First-principles data

(111) cleavage with Al replacing Ir atoms at the fracture plane in Ir (Fm3̄m) (3.91 Al per nm² or 1 per 4 primitive cells of the plane, neutral cell, cut between atomic planes 2.22 Å apart) was studied in r²SCAN+rVV10 on r²SCAN geometries (remark: the same calculation in r2SCAN missed its lab check), where its change in relaxed work of separation per Al atom (bulk-to-surface segregation energy, negative if embrittling) equals -0.15 eV and its relative change in relaxed work of separation with respect to the pure crystal equals -1.5 %.
A C atom (in C5H4; bonded to H and 2 C, and to Cu of the surface; one of 4 alike) of the adsorbed product of the step C5H5* → C5H4* + H* (earlier: Cp is adsorbed alone) on pristine Cu(111) (coverage 1.14 per nm²) was studied in PBEsol ΔSCF on r²SCAN+rVV10 geometries (remark: its lab check passed, but had no case like this; the product may have lower forms), where its BE(C 1s) relative to the Fermi edge with single-line experimental calibration equals 283.72 eV.
Within rev-vdW-DF2, the reaction NiO(tmeda)* → NiO* + tmeda* on Ni(111) (tmeda: tetramethylethylenediamine) (remark: this method missed its lab check; the saddle has no imaginary mode on a rigid slab; DFT didn't follow the whole path) is found to have a reaction barrier measured from the adsorbed reactant of 1.60 eV.
Within DFT (PBEsol), the band of the Mo-O stretch of O bonded to Mo (one mode per cell) at the reacting site before the step MoO2Cl* → MoO2* + Cl* (earlier: MoO2Cl2 dissociates at its bond to Cl) on clean anatase-phase TiO₂ (101) (1.2 nm² cell) (remark: not checked against measurements) is found to have an infrared intensity per cell for polarization perpendicular to the surface of 50 km/mol.
A vacancy–yttrium defect pair (V_Al–Y_Al) in 2H-AlN (charge 0, spin 3/2, about Cs symmetry, nucleus: N with 3 Al at 1.87 to 1.89 Å, with the most spin, mean of 2 alike) was studied in r²SCAN on HSE06 geometries, where its ¹⁴N quadrupole coupling constant e²qQ/h equals 5.19 MHz and its net spin within the atom's Voronoi cell equals 0.790 electrons.
Within rev-vdW-DF2, an ordered monolayer of the silanetriol C8H20O3Si (O-H* + R-Si(OH)3 → O-Si(OH)2R* + H2O, R = octyl) on monoclinic ZrO₂(1̄11) hydroxylated to 4.5 bridging OH nm⁻² (4.51 molecules per nm², 2 per cell) (remark: this kind of calculation missed its lab check; the silanes aren't cross-linked; includes a rearrangement of the surface) is found to have a z_max(molecules) − z_max(uncoated surface), excluding H atoms of 11.1 Å.
The reaction O-AlH2(NMe3)* + NH3 → O-AlH(NH2)(NMe3)* + H2 (co-reactant's ligand exchange; following O-H* + AlH3(NMe3) → O-AlH2(NMe3)* + H2; the grafted Al is bonded to one O of the surface) on OH-terminated α-cristobalite SiO₂(101) with 4.9 OH nm⁻² as single silanols (1.63 nm² cell) was studied in transition-state theory on rev-vdW-DF2//r²SCAN+rVV10 (remark: r2SCAN+rVV10 missed its lab check on barriers; a barrierless path may exist), where its log10 of the reaction rate per free site (s⁻¹) from the gas phase at 1 Torr and 100 °C equals 3.9, its log10 of the reaction rate per free site (s⁻¹) from the gas phase at 1 Torr and 200 °C equals 3.3, its log10 of the reaction rate per free site (s⁻¹) from the gas phase at 1 Torr and 300 °C equals 2.9, its log10 of the reaction rate per free site (s⁻¹) from the gas phase at 1 Torr and 400 °C equals 2.7, its lg(k/s⁻¹) for passage over the barrier from the adsorbed state at 100 °C equals 6.3 and its lg(k/s⁻¹) for passage over the barrier from the adsorbed state at 200 °C equals 7.5.
Al migration along the N-terminated Ir(111)/TiN(111) coincidence interface (matched at 16:13 surface cells, rotated by 13.9°, TiN strained by 0.8% and 0.8%) was studied in RPBE (remark: the same calculation in r2SCAN missed its lab check; an idealized interface), where its diffusion activation energy along [1̄01], including any defect formation equals 1.60 eV, its diffusion activation energy along [12̄1], including any defect formation equals 1.60 eV, its activation energy difference relative to bulk diffusion, along the easiest direction equals -2.25 eV and its Q_gb,min − Q_bulk + E_seg equals -3.02 eV.